Calculated properties

formula & space group & method & theoretical band gap [eV] \\
\hline
Gd7YO12 & I212121 & HSE06 & 5.21 \\